hexagonal Au2ScMgSi2 (space group P-6m2) was studied in PBEsol, where its formation enthalpy equals -0.65 eV/atom.